Compound, Space group, Functional, net magnetic moment μ [μ_B/atom]
lithium strontium antimonide (LiSrSb), No. 62, r2SCAN+rVV10, 0.00